tetragonal ZnRu3Y4 (#123) by r²SCAN -> states at the Fermi level 0.51 per eV per atom